Computed values

1. TiSi(210) slab with one Ni atom substituted at the Ti site 0.4 Å below its Si/Ti-terminated surface, axes b < c < a: rev-vdW-DF2 (remark: this method missed its lab check on pure metals) substitution energy (Ni taken from ferromagnetic solid Ni, Ti returned to solid Ti) 0.82 eV, segregation energy (from the like site 5.1 Å deep, negative if this site is favored) -1.33 eV
2. Ti<sub>5</sub>Si<sub>3</sub>(0001) slab with one Ga atom substituted at the Ti site 1.1 Å below its Si/Ti-terminated surface: rev-vdW-DF2 (remark: this method missed its lab check on pure metals) substitution energy (Ga taken from gaseous GaH3 minus 3/2 H2, Ti returned to solid Ti) 0.00 eV
3. Zn in place of one Si atom 0.5 Å below the Si/Ti-terminated C54-TiSi2(131) surface, axes a < b < c: RPBE on rescaled rev-vdW-DF2 geometries (remark: the same calculation in rev-vdW-DF2 missed its lab check on pure metals) substitution energy (Zn taken from solid Zn, Si returned to solid Si) 0.45 eV, segregation energy (from the like site 4.6 Å deep, negative if this site is favored) -0.64 eV
4. Sn substituting for one Si atom in the outermost layer of the Mo/Si-terminated tetragonal MoSi<sub>2</sub>(110) surface, off-site relaxation of Sn: BEEF-vdW on rescaled rev-vdW-DF2 geometries (remark: the same calculation in rev-vdW-DF2 missed its lab check on pure metals) substitution energy (Sn taken from solid α-Sn, Si returned to solid Si) 0.14 eV, segregation energy (from the like site 4.5 Å deep, negative if this site is favored) -2.06 eV